With PBE, we obtain for Rh2O3(II)-type indium oxide (remark: doubtful: it includes the strain energy of another functional's geometry) an energy relative to the Ia-3 phase of 50.04 meV atom⁻¹.